{"compound": "interstitial H near the interface of HfO2 on In-terminated InP(001)", "system": "1.5 Å into the InP from interface 2, the lower cation-terminated (001) face of InP against HfO2, bonded to 1 P at charge +1, bonded to 1 P at charge -1", "method": "HSE06 hybrid DFT", "remark": "one site in one model; shallow levels aren't counted", "stable charge across the gap of InP [e]": 1}